Ni5SnSe2 (I4/mmm, tetragonal), two-dimensional crystal, 1 layer / r2SCAN+rVV10 / formation energy from the elements -0.23 eV per atom
Nb5Al (C2/m, monoclinic) / PBEsol / electronic density of states near the Fermi level (within about 0.4 eV) 0.929 states/eV per atom
Zr4CoPt(100) surface (I422, tetragonal), 13.0 Å film / SOGGA (remark: doubtful: it includes the strain energy of another functional's geometry) / surface energy per unit area 2.13 J m-2
TlAt (Fm-3m, cubic) / PBEsol+SOC / V/N 42.0 Å³ per atom
Nb2WAlC2 (P3m1, trigonal) / r2SCAN / electronic density of states near the Fermi level (within about 0.4 eV) 0.404 states/eV per atom
Ti3FeAl3Si2 (P31m, trigonal), point defect Ga_Si, 1 in 6 / LAK / electronic density of states near the Fermi level (within about 0.4 eV) 0.620 states/eV per atom
Fe3PtNi2 (Cmmm) / MACE-MPA-0 (machine-learned potential) / formation energy from the elements -0.11 eV per atom
Ta3Ir5 (Cmmm), neutral Ir vacancy (site 2 of 3), 32-atom cell, Ir-rich / HSE06 (remark: doubtful: it includes the strain energy of another functional's geometry) / defect formation enthalpy ΔHf 3.38 eV
HfCrSi(010) surface (Pnma, orthorhombic), 3.4 Å film / MACE-MPA-0 (machine-learned potential) / surface energy per unit area 2.31 J m-2
NbOI3 (C2, monoclinic), point defect Br_I (site 3 of 3), 5.56% Br / r2SCAN+rVV10 / a-axis length 14.51 angstrom / cell length b 3.928 angstrom / length of lattice vector c 12.54 angstrom / mean dopant–nearest-neighbour distance 2.458 angstrom / relative change in volume per atom -0.700 %
TiTaWRu (P4mm), (110) surface, 4.4 Å film / r2SCAN / electronic density of states near the Fermi level (within about 0.2 eV) 1.183 states/eV per atom
Pt4CuGa(100) surface (C2/m, monoclinic), 22.0 Å film / r2SCAN / ⟨dNN⟩ 2.610 angstrom / extent of the slab's atomic coordinates along the surface normal 19.95 angstrom / shortest interatomic distance 2.565 angstrom